Computed values

According to rVV10, BiSAt in #11 has an average volume per atom of 37 A^3/atom.
According to r2SCAN, rutile SnO2 in #136 (+4.5% [001]/[110] shear strain) has an E(ε) − E(0) of 7.692 meV atom⁻¹ and a shearing stress of 4.505 GPa.
According to HSE06, MoSiGe in P3212 (+1.5% biaxial strain in the (0001) plane) has a calculated band gap of 0.5 eV.
According to HSE06, Cs2K2Mg4SbP3 in #107 (constrained to the Cs2K2Mg4SbAs3 lattice) (remark: without LO-TO splitting) has a highest-frequency Γ mode without LO–TO splitting of 328 1/cm.